First-principles data

r²SCAN shifted to the HSE06 gap gives AgTeO4 (P-1) an optical absorption coefficient for vertical transitions at a wavelength of 589 nm of 48 per μm and an ideal PCE at 0.5 μm absorber thickness (direct transitions only) of 19.9 %.
r²SCAN+rVV10 with HSE06 band edges predicts that Mn on Cd's site in HgCd3Cl8 (R-3m) (in equilibrium with the phases into which the crystal would decompose) has a defect formation enthalpy with the Fermi energy at midgap of 0.00 eV.
r²SCAN+SOC predicts that Mn2Co2NiRhGa2 (#115) has a m_orb(Mn) for M ∥ c of 0.018 μ_B and a local orbital moment on Mn for spin quantisation along the a axis of 0.018 μ_B.
HSE06+SOC gives the InxAl1−xP (x = 0.4375)/Ge interface (substrate: Ge(110)) (remark: this method failed a lab check: barrier for electrons) a band offset CBM(Ge) − CBM(In0.4375Al0.5625P) of -0.161 eV.
DFT (r2SCAN) predicts that HgAl2O4 (#82) has an electric field gradient Vzz at Hg of 22.9 ×10²¹ V/m², a (Vxx − Vyy)/Vzz at the Hg site of 0.00, an unsigned quadrupole coupling constant (QCC) of Hg of 214 MHz and a position of the highest-frequency peak in the mercury NQR spectrum of 107 MHz.
DFT (r2SCAN) gives amorphous (Ta2O5)0.584(Bi2O3)0.186(SiO2)0.23 (remark: a learned potential made the glass) a static dielectric constant of 20.232.
DFT (r2SCAN) predicts that the Fe–CdTe(001) interface has an interfacial energy of 1.42 J/m².
r²SCAN with HSE06 band edges predicts that a native indium interstitial in Ra2In2O5 (#46) (remark: further charges may be stable) has an E_CBM - E(+1/+3) of 0.34 eV.
HSE06+SOC predicts that electrons in hexagonal LaCl3 (P63/m) has a S at carrier concentration 1e+18 cm⁻³ and T = 300 K of -523 μV K⁻¹, a S at carrier concentration 1e+19 cm⁻³ and T = 300 K of -327 μV K⁻¹, a S at carrier concentration 1e+20 cm⁻³ and T = 300 K of -146 μV K⁻¹ and a S at carrier concentration 1e+21 cm⁻³ and T = 300 K of -42 μV K⁻¹.
r²SCAN+rVV10 with HSE06 band edges gives ML BiOI on a Ru(11-20) electrode (remark: this method failed a lab check: a barrier's change between two contacts, against spectra) an electron injection barrier of -0.616 eV.
DFT (r2SCAN) gives LaPtIn6 (#123) an electric field gradient Vzz at Pt of 4.68 ×10²¹ V/m² and a (Vxx − Vyy)/Vzz at the Pt site of 0.00.
r²SCAN with HSE06 band edges gives barium on the tin site in Ba2Sn3O8 (#12) (Wyckoff site 4h, x = 0, y = 0.26, z = 0.5) (remark: further charges may be stable) an E(-2/-1) - E_VBM of 1.84 eV and an E_CBM - E(-2/-1) of 2.02 eV.
DFT (r2SCAN) gives ScPd4Au (Cmmm) an electric field gradient Vzz at Au of -17.3 ×10²¹ V/m² and a (Vxx − Vyy)/Vzz at the Au site of 0.03.
r²SCAN+SOC gives FeNi5 (#38) a MAE density of 0.22 MJ/m³, an E_MCA of 0.015 meV per magnetic atom, a μ₀H_a of 0.47 T, a magnetic hardness parameter √(K/(μ₀M_s²)) of 0.45 and a theoretical (BH)_max of 259 kJ/m³.
r²SCAN+SOC predicts that BiRe2O6 (#15) (remark: The undoped crystal's own electrons and holes change the coefficient by 10 μV/K or more up to 10²¹ per cm³ at 300 K, up to 10²¹ at 600 K and up to 10²¹ at 900 K, and the second set's often at heavier doping and lower temperature too. Those values, of which some even have their sign reversed, hang on the overlap, and on giving electrons and holes the same relaxation time. r2SCAN can close a real gap. HSE06 gives these bands no gap) has a Seebeck coefficient S of the undoped material in its most conductive direction at room temperature of -8 μV K⁻¹, a Seebeck coefficient S of the undoped material in its most conductive direction at 600 K of -7 μV K⁻¹ and a Seebeck coefficient α without doping (second most conductive axis, T = 900 K) of -3 μV K⁻¹.
r²SCAN+rVV10 gives Ir-193 Moessbauer spectrometry of BaLaIr (#166) a quadrupole splitting (QS) at the Ir site of -0.75 mm/s, an electric field gradient Vzz at Ir of -4.88 ×10²¹ V/m² and a (Vxx − Vyy)/Vzz at the Ir site of 0.00.
DFT (r2SCAN) gives Hf2RhAu6 (#12) an electric field gradient Vzz at Hf of -4.28 ×10²¹ V/m² and a (Vxx − Vyy)/Vzz at the Hf site of 0.16.
DFT (r2SCAN) predicts that Ni3Pt (#139) has an electric field gradient Vzz at Pt of 0.04 ×10²¹ V/m² and a (Vxx − Vyy)/Vzz at the Pt site of 0.00.
DFT (r2SCAN) gives CaIrGe (#129) an electric field gradient Vzz at Ir of 6.87 ×10²¹ V/m² and a (Vxx − Vyy)/Vzz at the Ir site of 0.00.
r²SCAN with HSE06 band edges predicts that aluminum on the scandium site in Sr6Sc2Al4O15 (#5) (defect formation energy minimized over growth conditions) (remark: further charges may be stable) has a charge-state +1 formation energy (EF at the VB maximum) of -0.33 eV and a charge-state 0 formation energy (EF at the VB maximum) of 0.72 eV.
r²SCAN with HSE06 band edges predicts that Nb on Cu's site in CuNb3O8 (P21/c) (in the growth that favours it most) has a defect formation enthalpy with the Fermi energy at midgap of 3.14 eV.
HSE06+SOC gives hole carriers in SrNiF6 (#166) a S at carrier concentration 1e+18 cm⁻³ and T = 300 K of 657 μV K⁻¹, a S at carrier concentration 1e+19 cm⁻³ and T = 300 K of 459 μV K⁻¹, a S at carrier concentration 1e+20 cm⁻³ and T = 300 K of 266 μV K⁻¹ and a S at carrier concentration 1e+21 cm⁻³ and T = 300 K of 104 μV K⁻¹.
r²SCAN+rVV10 with HSE06 band edges predicts that the MgSc2S4(110)/cubic C(110) heterojunction has a band offset VBM(MgSc2S4) − VBM(C) of -0.19 eV and a band offset CBM(MgSc2S4) − CBM(C) of -2.88 eV.
DFT (r2SCAN) gives Ag2CdZn3Ga2S8 (#1) an Ag RMS displacement per axis at 298 K of 0.150 Å, a Cd RMS displacement per axis at 298 K of 0.125 Å, a Zn RMS displacement per axis at 298 K of 0.111 Å, a Ga RMS displacement per axis at 298 K of 0.097 Å and a S RMS displacement per axis at 298 K of 0.102 Å.
DFT (r2SCAN) predicts that Mn3Pd3Au2 (Pmmm) has an electric field gradient Vzz at Au of 8.52 ×10²¹ V/m², a (Vxx − Vyy)/Vzz at the Au site of 0.69, an unsigned quadrupole coupling constant (QCC) of Au of 113 MHz and a position of the highest-frequency peak in the gold NQR spectrum of 60.7 MHz.
DFT (r2SCAN) gives Ir-193 Moessbauer spectrometry of ScIrGaAl4 (#123) a quadrupole splitting (QS) at the Ir site of 1.36 mm/s, an electric field gradient Vzz at Ir of 8.84 ×10²¹ V/m² and a (Vxx − Vyy)/Vzz at the Ir site of 0.00.
DFT (r2SCAN) gives KAu(SeO4)2 (#12) an unsigned quadrupole coupling constant (QCC) of Au of 70.3 MHz and a position of the highest-frequency peak in the gold NQR spectrum of 36.1 MHz.
DFT (r2SCAN) gives V3Cr2Rh (#123) a universal elastic anisotropy index of 0.54.
r²SCAN with HSE06 band edges gives a native zinc interstitial in CaZn3O4 (#8) (defect formation energy minimized over growth conditions) (remark: further charges may be stable) a charge-state +1 formation energy (EF at the VB maximum) of -0.78 eV.
r²SCAN+SOC predicts that La2FeZnN (#123) has a local orbital moment on Fe for spin quantisation along the a axis of 0.036 μ_B.
r²SCAN with hybrid band edges gives the amorphous Al0.8Si0.2O0.97N0.42/4H-SiC interface (remark: a learned potential made the glass; this method missed its lab check) a hole tunneling barrier of 1.304 eV.
DFT (r2SCAN) gives La3RuPt2Sn3 (#189) an electric field gradient Vzz at Ru of -1.22 ×10²¹ V/m².